First-principles data

r2SCAN predicts that tetragonal HfZr2Pd (space group P4/mmm, tetragonal) has a Re(ε) at 633 nm of -9.9 and an imaginary part of the dielectric constant at a wavelength of 633 nm of 26.

r2SCAN+rVV10 gives monoclinic NiPdS4 (space group C2/c, monoclinic) a Re(ε) at 633 nm of 5.1 and an imaginary part of the dielectric constant at a wavelength of 633 nm of 9.2.

r2SCAN gives orthorhombic V2IrGa (space group Immm, orthorhombic) a Re(ε) at 633 nm of 5.7 and an imaginary part of the dielectric constant at a wavelength of 633 nm of 27.

r2SCAN gives La2Pd6P3 (space group P-62m) a Re(ε) at 633 nm of 2.9 and an imaginary part of the dielectric constant at a wavelength of 633 nm of 19.

r2SCAN gives cubic MnIrCuGa (space group F-43m, cubic) a Re(ε) at 633 nm of 0.32 and an imaginary part of the dielectric constant at a wavelength of 633 nm of 20.

r2SCAN gives trigonal Ti3VGe2C2 (space group P3m1, trigonal) a Re(ε) at 633 nm of 5.2 and an imaginary part of the dielectric constant at a wavelength of 633 nm of 17.

r2SCAN gives rhombohedral Mg4Ag2Ga (space group R-3m, rhombohedral) a Re(ε) at 633 nm of -28 and an imaginary part of the dielectric constant at a wavelength of 633 nm of 23.

r2SCAN gives Y2Ir4CuSi3 (space group P-4m2) a Re(ε) at 633 nm of -0.20 and an imaginary part of the dielectric constant at a wavelength of 633 nm of 24.

r2SCAN predicts that hexagonal Ta4C2AsP (space group P-6m2, hexagonal) has a Re(ε) at 633 nm of 0.91 and an imaginary part of the dielectric constant at a wavelength of 633 nm of 21.

r2SCAN gives Y2Au6Al3 (space group R-3c) a Re(ε) at 633 nm of -6.7 and an imaginary part of the dielectric constant at a wavelength of 633 nm of 16.

r2SCAN gives Y3Ni2Ga7 (space group Cmmm) a Re(ε) at 633 nm of -7.6 and an imaginary part of the dielectric constant at a wavelength of 633 nm of 16.

r2SCAN predicts that Bi2ZnO6 (space group P42/mnm) has a Re(ε) at 633 nm of 6.4 and an imaginary part of the dielectric constant at a wavelength of 633 nm of 2.8.